Calculated properties

DFT-LDA predicts that a (10-11)-oriented slab of AgCu2Sn4 (about 7 Å thick (on the ordered crystal's own axes)) has a density of states within about 0.2 eV of the Fermi level of 0.392 states/eV per atom. r2SCAN meta-GGA predicts that the NbNiSi(001) surface (space group Pnma, No. 62) (3.5 Å film) has a density of states within about 0.2 eV of the Fermi level of 0.713 states/eV per atom. HSE06 hybrid DFT predicts that In3AsS2 (space group Immm, No. 71) has a density of states within about 0.2 eV of the Fermi level of 0.227 states/eV per atom. r2SCAN+SOC predicts that the Ag3Ga2(0001) surface (space group R-3, No. 148) (10.7 Å film) has a density of states within about 0.2 eV of the Fermi level of 0.275 states/eV per atom. WC gives a (110)-oriented slab of MgPtIn (about 11 Å thick) a density of states within about 0.2 eV of the Fermi level of 0.487 states/eV per atom. HSEsol+SOC predicts that the (100) surface of BaPtZn3 (space group I4mm) (8.8 Å film) (remark: doubtful: the cells may differ in a second way, such as a distortion that only some of them made, so their differences needn't come from the stated change) has a density of states within about 0.2 eV of the Fermi level of 0.380 states/eV per atom. GGA-PBEsol predicts that the Co4Ni(001) surface (space group Immm, No. 71) (6.1 Å film) has a density of states within about 0.2 eV of the Fermi level of 1.129 states/eV per atom, a spin polarisation near the Fermi level of -73.11 % and a largest spin moment on one atom of 1.791 μB. DFT-LDA predicts that the Ta8Pd(100) surface (space group I4/mmm, No. 139) (19.3 Å film) has a density of states within about 0.2 eV of the Fermi level of 0.941 states/eV per atom. HSE06 hybrid DFT predicts that the RhPd(0001) surface (space group P-3m1, No. 164) (8.9 Å film) has a density of states within about 0.2 eV of the Fermi level of 0.713 states/eV per atom. GGA-PBEsol predicts that the BaRh2GaAs(100) surface (space group I4mm, No. 107) (6.3 Å film) has a density of states within about 0.2 eV of the Fermi level of 0.667 states/eV per atom. HSE06 hybrid DFT gives a (10-11)-oriented slab of Ti3In2 (about 8 Å thick ({411} on the underlying cubic axes)) a density of states within about 0.2 eV of the Fermi level of 0.413 states/eV per atom, a spin polarisation near the Fermi level of -13.72 % and a largest spin moment on one atom of 1.283 μB. r2SCAN+SOC predicts that Pt7Ag2 (space group P-31m, No. 162) has a density of states within about 0.2 eV of the Fermi level of 1.027 states/eV per atom. DFT-LDA predicts that the triclinic CuWO4(110) surface (3.4 Å film) (remark: not the ground state) has a density of states within about 0.2 eV of the Fermi level of 0.422 states/eV per atom and a largest spin moment on one atom of 0.001 μB. HSEsol predicts that the Ta4CoP(101) surface (space group P4/mcc, No. 124) (3.8 Å film) has a density of states within about 0.2 eV of the Fermi level of 0.582 states/eV per atom. GGA-PBEsol predicts that a (010) film of La2YRhPd2Sn3 (about 13 Å thick ({10-10} on the underlying hexagonal axes)) has a density of states within about 0.2 eV of the Fermi level of 0.603 states/eV per atom. BEEF-vdW gives Y2Sc3 (space group I4/mmm, No. 139) a density of states within about 0.2 eV of the Fermi level of 1.790 states/eV per atom. HISS+SOC gives a (100)-oriented slab of SrIn2Bi (about 10 Å thick (on the ordered crystal's own axes), with Al for the outermost In) a density of states within about 0.2 eV of the Fermi level of 0.427 states/eV per atom. r2SCAN meta-GGA predicts that the Sr2MgPt2Sn3(010) surface (space group Cm, No. 8) (11.1 Å film) has a density of states within about 0.2 eV of the Fermi level of 0.412 states/eV per atom. r2SCAN meta-GGA predicts that Ni2AgSi (space group P4/mmm, No. 123) has a density of states within about 0.2 eV of the Fermi level of 0.361 states/eV per atom and a mean Fermi velocity of 5.810 10⁵ m/s. r2SCAN meta-GGA predicts that a (110) film of TiNiCuAl (about 8 Å thick, with Ir for the outermost Al) has a density of states within about 0.2 eV of the Fermi level of 0.762 states/eV per atom. HSE06 hybrid DFT gives the NbWMo4(100) surface (space group Cmm2, No. 35) (9.5 Å film) a density of states within about 0.2 eV of the Fermi level of 0.625 states/eV per atom. r2SCAN meta-GGA predicts that the (10-10) surface of MgYNi2Si2 (space group P-3m1) (13.9 Å film) has a density of states within about 0.2 eV of the Fermi level of 0.559 states/eV per atom. r2SCAN meta-GGA predicts that the VPd5(010) surface (space group Cmmm, No. 65) (22.8 Å film) has a density of states within about 0.2 eV of the Fermi level of 0.960 states/eV per atom, a spin polarisation near the Fermi level of 42.52 % and a largest spin moment on one atom of 1.606 μB. r2SCAN meta-GGA gives the LaCo2SiP(100) surface (space group I4mm, No. 107) (5.9 Å film) a density of states within about 0.2 eV of the Fermi level of 0.546 states/eV per atom, a spin polarisation near the Fermi level of -2.72 % and a largest spin moment on one atom of 0.485 μB. GGA-PBEsol gives the Nb3Pd2(101) surface (space group I4/mmm, No. 139) (5.5 Å film) a density of states within about 0.2 eV of the Fermi level of 1.142 states/eV per atom. r2SCAN meta-GGA predicts that FeIr2 (space group P-3m1, No. 164) has a density of states within about 0.2 eV of the Fermi level of 0.856 states/eV per atom, a mean Fermi velocity of 4.876 10⁵ m/s, a spin polarisation near the Fermi level of -16.37 % and a largest spin moment on one atom of 3.036 μB. r2SCAN meta-GGA predicts that the AgGa2Al3(010) surface (space group C2/m, No. 12) (4.3 Å film) (remark: doubtful) has a density of states within about 0.2 eV of the Fermi level of 0.397 states/eV per atom. DFT-LDA gives the Y3ScIr4(110) surface (space group P4/mmm, No. 123) (11.6 Å film) (remark: doubtful) a density of states within about 0.2 eV of the Fermi level of 0.839 states/eV per atom. HSE06 hybrid DFT gives the (11-20) surface of ZrNbRuC (space group P-6m2) (6.2 Å film) a density of states within about 0.2 eV of the Fermi level of 0.408 states/eV per atom. MVS gives the ZrTa2C3(010) surface (space group C2/c, No. 15) (14.3 Å film) a density of states within about 0.2 eV of the Fermi level of 0.278 states/eV per atom. HSE06 hybrid DFT predicts that the ordered Hf0.5Ti0.5Ni(010) surface (space group P21/m, No. 11) (5.9 Å film) has a density of states within about 0.2 eV of the Fermi level of 0.651 states/eV per atom. r2SCAN+SOC gives the Nb2W(001) surface (space group I4/mmm, No. 139) (19.4 Å film) a density of states within about 0.2 eV of the Fermi level of 0.968 states/eV per atom.